r2SCAN + SOC predicts that holes in rhombohedral silver bismuth selenide (R-3m) (remark: The undoped crystal's own electrons and holes change the coefficient by 10 μV/K or more up to 10¹⁸ per cm³ at 300 K, up to 10¹⁹ at 600 K and up to 10²⁰ at 900 K, and the second set's often at heavier doping and lower temperature too. Those values hang on the gap, and on giving electrons and holes the same relaxation time. r2SCAN usually makes a gap too narrow. HSE06 gives these bands a gap of 0.38 eV) has a Seebeck coefficient at 600 K (doping 1e+18 per cm³) of 143 μV/K, a Seebeck coefficient at 600 K (doping 1e+19 per cm³) of 302 μV/K, a Seebeck coefficient at 600 K (doping 1e+20 per cm³) of 285 μV/K and a Seebeck coefficient at 600 K (doping 1e+21 per cm³) of 117 μV/K.